Calculations on Ag3Al3Ga (P63/m, no. 176) with r2SCAN yield an imaginary dielectric function ε_2 (interband only) at 3 eV of 11 and an imaginary dielectric function ε_2 (interband only) at 5 eV of 2.2.
Calculations on Cl8InPb2Rb (P2/m, no. 10) with r²SCAN+rVV10 yield a distance to the convex hull of 88 meV per atom, an E_coh per atom of 3.22 eV per atom, a crystal density of 4.05 g cm⁻³ and a spin-orbit-corrected formation energy per atom of -1.488 eV per atom.
Calculations on Ba2CaCu3O6 (P4/mmm) with r2SCAN yield a ΔH_f of -1.89 eV per atom.
With r2SCAN, we obtain for BaPtZn2 (R3m, no. 160) a perceptual lightness L* of 81, a CIE a* of -4, a CIELAB b* of 15 and a CIE 1976 a,b chroma of 15.
With r2SCAN, we obtain for IrNi2Sr (R-3m, no. 166) a saturation magnetization of 0.14 T and a spin polarization at E_F of -76 %.
As measured, NdO4P (monazite, P21/c) has a density of 5.43 g/cm³ (natural mineral, calculated from cell). Calculations on hexagonal NdO4P with r2SCAN (remark: 4f levels left out) yield a distance to the convex hull of 35 meV per atom and a crystal density of 4.26 g cm⁻³.
Calculations on CrO6Sr3Y (R-3c, no. 167) with r²SCAN+U yield a calculated smallest direct gap of 3.44 eV.
With r²SCAN+rVV10, we obtain for GeKTe3 (P-1, no. 2) a distance to the convex hull of 15 meV per atom, an E_coh per atom of 2.97 eV per atom, a crystal density of 4.63 g cm⁻³ and a spin-orbit-corrected formation energy per atom of -0.464 eV per atom.
Calculations on InLaSc (P4/nmm, no. 129) with r2SCAN yield an EFG tensor eigenvalue V_zz for La of 7.99 ×10²¹ V/m², an electric field gradient asymmetry η at the lanthanum nucleus of 0.00, an absolute value of the nuclear quadrupole coupling constant of lanthanum of 39.8 MHz, a highest nuclear quadrupole resonance frequency of lanthanum of 8.53 MHz, an EFG tensor eigenvalue V_zz for Sc of 1.09 ×10²¹ V/m² and an electric field gradient asymmetry η at the scandium nucleus of 0.00.
With HSE06, we obtain for Li4N2Yb (I41/amd, no. 141) a calculated smallest direct gap of 0.79 eV, a calculated E_g (with SOC) of 0.33 eV and a calculated spin-orbit-corrected direct band-gap energy of 0.33 eV.
Calculations on AgAsO5Pd (C2/c, no. 15) with r2SCAN yield a shear modulus of 36.4 GPa, a modulus of elasticity in tension of 98.3 GPa, a Poisson ratio of 0.35, a crystal density of 6.24 g cm⁻³, an inverse volume compressibility of 105 GPa and a universal elastic anisotropy (A_U) of 1.8.
Calculations on Dion–Jacobson layered perovskite CsLaO7Ta2 with r2SCAN yield a r2SCAN band gap without spin-orbit coupling of 2.82 eV.
With r2SCAN, we obtain for BBiLiO3 (P-1, no. 2) an average atomic basin volume of lithium from Bader analysis of 3.0 Å3, an average atomic basin volume of bismuth from Bader analysis of 25.9 Å3, an average atomic basin volume of boron from Bader analysis of 1.6 Å3 and an average atomic basin volume of oxygen from Bader analysis of 16.9 Å3.
Calculations on USe2Br2 (C2/m) with r²SCAN+rVV10 shifted to the HSE06 gap yield a calculated optical absorption onset relative to E_g of 0.13 eV, a direct-transition absorption onset at α = 10 × 10⁴ cm⁻¹ of 2.88 eV, an α at 589 nm (direct transitions only) of 0.00 per μm and an ideal solar cell efficiency for a 0.5 μm thick absorber with direct absorption only of 13.2 %.
With r2SCAN, we obtain for AsIn2Pt8 (P4/mmm, no. 123) a total DOS at the Fermi energy calculated with SOC of 0.41 per eV per atom.
Calculations on Mn2(TeO3)Br2 (P21/m) with r²SCAN+U+rVV10 yield an average Bader charge of Mn of 1.49 e, an average Bader charge of O of -1.31 e, an average Bader charge of Te of 2.32 e and an average Bader charge of Br of -0.69 e.